Calculated properties

## 4H-SiC, complex formed by a chlorine dopant on a carbon site and a boron dopant on a silicon site, 4H polytype, charge 0, C1 symmetry, atom: the defect's B, with 3 C as neighbours
r2SCAN results
largest principal self-force constant with all other atoms frozen: 22.6 eV/Å²
on-site force constant along the intermediate principal axis (all other atoms fixed): 21.3 eV/Å²
lowest eigenvalue of the single-atom Hessian (all other atoms frozen): 12.0 eV/Å²

## α-quartz SiO₂ (P3₂21), complex formed by interstitial oxygen and a germanium dopant on a silicon site, charge -2, C1 symmetry, atom: the defect's O, with 1 Si and 1 Ge as neighbours
r2SCAN results
largest principal self-force constant with all other atoms frozen: 31.8 eV/Å²
on-site force constant along the intermediate principal axis (all other atoms fixed): 24.0 eV/Å²
lowest eigenvalue of the single-atom Hessian (all other atoms frozen): 4.47 eV/Å²

## diamond cubic Si (Fd-3m), complex formed by hydrogen at an interstitial site and carbon at an interstitial site, charge 0, C1 symmetry, atom: the defect's H, with 1 C as neighbours
r2SCAN results
largest principal self-force constant with all other atoms frozen: 29.9 eV/Å²
on-site force constant along the intermediate principal axis (all other atoms fixed): 4.11 eV/Å²
lowest eigenvalue of the single-atom Hessian (all other atoms frozen): 3.22 eV/Å²
harmonic ZPE(H) − ZPE(D): 85 meV

## β-Si₃N₄, complex formed by hydrogen at an interstitial site and hydrogen at an interstitial site, charge 0, C3h symmetry, atom: one of the defect's two H, with 1 H as neighbours
r2SCAN results
largest principal self-force constant with all other atoms frozen: 37.0 eV/Å²
on-site force constant along the intermediate principal axis (all other atoms fixed): 1.26 eV/Å²
lowest eigenvalue of the single-atom Hessian (all other atoms frozen): 1.23 eV/Å²
harmonic ZPE(H) − ZPE(D): 59 meV

## zinc-blende InP (F-43m), P on In's site next to Si on In's site, charge +1, Cs symmetry, atom: the defect's Si, with 4 P as neighbours
r2SCAN results
remark: the defect has a further local mode, which wasn't calculated; further local modes may be missing
largest principal self-force constant with all other atoms frozen: 15.1 eV/Å²
on-site force constant along the intermediate principal axis (all other atoms fixed): 11.7 eV/Å²
lowest eigenvalue of the single-atom Hessian (all other atoms frozen): 10.6 eV/Å²

## α-Al₂O₃, complex formed by a nitrogen dopant on an oxygen site and a fluorine dopant on an oxygen site, charge 0, C1 symmetry, atom: the defect's N, with 4 Al as neighbours
r2SCAN results
largest principal self-force constant with all other atoms frozen: 37.3 eV/Å²
on-site force constant along the intermediate principal axis (all other atoms fixed): 28.2 eV/Å²
lowest eigenvalue of the single-atom Hessian (all other atoms frozen): 17.6 eV/Å²

## monoclinic HfO₂, complex formed by a tin dopant on a hafnium site and a silicon dopant on a hafnium site, charge +1, C1 symmetry, atom: the defect's Si, with 4 O as neighbours
r2SCAN results
largest principal self-force constant with all other atoms frozen: 44.9 eV/Å²
on-site force constant along the intermediate principal axis (all other atoms fixed): 38.3 eV/Å²
lowest eigenvalue of the single-atom Hessian (all other atoms frozen): 26.4 eV/Å²

## wurtzite GaN (P6₃mc), complex formed by hydrogen at an interstitial site and an aluminum dopant on a gallium site, charge -1, Cs symmetry, atom: the defect's H, with 1 Al and 2 Ga as neighbours
r2SCAN results
largest principal self-force constant with all other atoms frozen: 8.73 eV/Å²
on-site force constant along the intermediate principal axis (all other atoms fixed): 7.91 eV/Å²
lowest eigenvalue of the single-atom Hessian (all other atoms frozen): 5.87 eV/Å²
harmonic ZPE(H) − ZPE(D): 76 meV